4H-carborundum, nitrogen-beryllium pair (NC–BeSi), 4H polytype, charge 0, spin 1/2, on the hexagonal site of C and the hexagonal site of Si, about Cs symmetry, nucleus: C with 3 Si at 1.86 Å, with the most spin | DD-PBE0 on HSE06 geometries | ¹³C Fermi contact term a 53.1 MHz | dipolar part of the ¹³C hyperfine interaction, (A∥ − A_iso)/2 44.2 MHz | spin density integrated over the atom's Voronoi cell 0.474 electrons
cubic C (carbon) [Fd-3m], substitutional gold atom (AuC), charge +1, spin 1, about C3v symmetry, nucleus: C with 4 C at 1.49 to 1.57 Å, 2.6 Å from the atom with the most spin, mean of 6 alike | r2SCAN on HSE06 geometries (remark: in a test radical the isotropic part was over 25% off the all-electron value) | ¹³C Fermi contact term a -5.57 MHz | dipolar part of the ¹³C hyperfine interaction, (A∥ − A_iso)/2 0.83 MHz